{"formula": "InGaZnO4 in the amorphous phase", "case": "H atom (of a hydroxyl; nearest O at 1.003 and 1.52 Å; its O has Ga at 1.83 Å (which has 4 O), Zn at 1.97 Å (4 O)) at interstitial H (charge -1; as a hydroxyl; nearest metals Zn at 2.4 Å, Ga at 2.5 Å, Ga at 2.5 Å, In at 2.7 Å and Zn at 3.2 Å)", "xc": "HSE06 on r²SCAN geometries", "remark": "such values missed their lab check, which had only other elements; a learned potential made the glass; metals trap two of the electrons, and in HSE06 such forms are almost never as stable as charge +1; includes a lasting rearrangement of the glass", "²H quadrupolar coupling constant (C_Q) [MHz]": 0.180, "electric field gradient asymmetry parameter": 0.05}